Computed values

RPBE predicts that Si diffusion along the Σ5 (001) twist grain boundary in bcc W (remark: the same calculation in r2SCAN missed its lab check) has an energy of the substitutional Si above the most stable state of Si there of 0.00 eV and an energy of the Si interstitial or interstitialcy above the most stable state of Si there of 0.61 eV.